GGA-PBEsol predicts that the band of the rock of CH3 bonded to C (mixed with the C-C stretch of CH3 bonded to C; one mode per cell) at the reacting site after the step EtSH → SEt* + H* (EtSH dissociates at a bond to H) on clean Co(0001) surface (computational cell 0.8 nm² in area) (remark: not checked against measurements; the product may have lower forms) has an IR intensity per cell with the field normal to the surface of 5.4 km/mol. rev-vdW-DF2 gives a substitutional Sb atom in the top layer of Ir(111) (Sb does not stay on-site when relaxed) a Sb z-coordinate relative to the top atoms of the clean slab (positive towards vacuum) of 0.88 Å, a Sb off-centering distance of 0.88 Å, a minimum Sb–Ir interatomic distance of 2.90 Å, a net Bader charge of Sb of 0.56 e and a maximum displacement of the host atoms of 0.04 Å. PBEsol on r2SCAN geometries gives Rh substituting for Ti in amorphous Ti42Si8N50 (mean of the per-site values) (remark: not checked against measurements; a learned potential made the glass; some hops don't start from their lowest state; some hops differ from the host atom's; sites were chosen for an easy hop of the host's atom) a solute–vacancy binding energy for an adjacent Ti vacancy (positive = attraction) of -0.16 eV. harmonic transition-state theory on r2SCAN+rVV10//rev-vdW-DF2 gives surface decomposition of AlClI* to AlCl* + I* on the Al termination of Al3Ta(110) (remark: the same calculation in rev-vdW-DF2 missed its lab check on barriers) a lg(k_fwd/s⁻¹) at 200 °C of 5.8, a lg(k_fwd/s⁻¹) at 300 °C of 7.0, a lg(k_fwd/s⁻¹) at 400 °C of 7.8 and a base-10 logarithm of the per-site reverse rate constant in s⁻¹ at 300 °C and unit coverages of 11.2. B2GP-PLYP-D3(BJ)//ωB97X-D3(BJ) predicts that the unimolecular decomposition of C2F6(g) to C2F5(g) and F(g) (parent molecule: hexafluoroethane) (remark: not checked against measurements) has a bond dissociation energy D_0 of 5.24 eV. HSE06 ΔSCF on r2SCAN geometries predicts that an In atom (with a share of the trapped electrons; neighbours O at 2.18, 2.18, 2.18 and 2.21 Å; nearest metal In at 2.82 Å; 1.88 Å from the defect) at an O vacancy holding one H (charge -1; as H on metal; the missing O was bonded to 2 In and 1 Ga; nearest metals In at 1.4 Å, In at 1.9 Å, Ga at 2.2 Å, In at 3.4 Å and In at 3.4 Å) in amorphous In-Ga oxide (In:Ga = 2:1) (remark: not checked against measurements; a learned potential made the glass; metals trap two of the electrons, and in HSE06 such forms are almost never as stable as charge +1; without the cell's charged background, about 0.2 eV higher per unit of positive charge) has an In 3d core-level binding energy shift relative to the In average in the defect-free film of -0.25 eV. r2SCAN-D4//ωB97X-D3(BJ) gives the appearance of I⁺ from gaseous AlBr2I under electron impact (co-products: AlBr2 + 2 e⁻) (remark: not checked against measurements) a minimum energy thermochemically required for the reaction at 0 K of 13.69 eV. transition-state theory on optB88-vdW//r2SCAN+rVV10 predicts that the reaction O-H* + HfCp(NMe2)3 → O-Hf(C5H5)(NMe2)2* + HNMe2 (HfCp(NMe2)3 = (cyclopentadienyl)tris(dimethylamido)hafnium) at a full inhibitor layer of trichloro(propyl)silane (bound by Si(nPr)Cl3 + H* → SiC3H7Cl2* + HCl; 2.5 per nm²) on amorphous HfO2 with 6.7 OH per nm² (1.19 nm² cell, gas at 10 Pa) (remark: not checked against measurements; a higher saddle may lie on the way; a spectator ligand has slipped on or left its metal; an unconfirmed saddle; one patch of a glass that a learned potential made; with estimated vibrations) has a kB T² d ln k/dT for the reaction from the adsorbed state at 250 °C of 2.62 eV, a log10 of the surface reaction rate constant relative to the adsorbed state, k in s⁻¹, T = 250 °C of -17.2, a log10 of the reverse rate constant in s⁻¹ at 250 °C of 8.2 and a log10 of the reaction probability at 250 °C of -27.0.